DFT results

HSE06 gives substitutional Pd on the Zr site (Pd_Zr) in baddeleyite (zirconium(IV) oxide) (charge +2, spin 1, about C1 symmetry, nucleus: Pd with 6 O at 1.94 to 2.10 Å, part of the defect, 1.99 Å from the atom with the most spin) (remark: transition-metal guests' couplings missed their lab check; a lower, rearranged state exists; the orbital term is left out, and may be large) an anisotropic hyperfine parameter b for ¹⁰⁵Pd (A∥ = a + 2b) of 2.07 MHz.

DD-PBE0 on HSE06 geometries predicts that substitutional Pd on the Sn site (Pd_Sn) in tetragonal rutile tin(IV) oxide (charge -1, spin 1/2, about C2h symmetry, nucleus: Pd with 6 O at 2.03 to 2.19 Å, part of the defect and with the most spin) (remark: transition-metal guests' couplings missed their lab check; the orbital term is left out, and may be large) has an anisotropic hyperfine parameter b for ¹⁰⁵Pd (A∥ = a + 2b) of -39.8 MHz.

DD-PBE0 on HSE06 geometries gives Pd on Si's site in β-Si3N4 [P63/m] (charge 0, spin 1, about C1 symmetry, nucleus: Pd with 4 N at 1.88 to 2.05 Å, part of the defect and with the most spin) (remark: transition-metal guests' couplings missed their lab check; the ground state is unsure; the orbital term is left out, and may be large) an anisotropic hyperfine parameter b for ¹⁰⁵Pd (A∥ = a + 2b) of 15.7 MHz.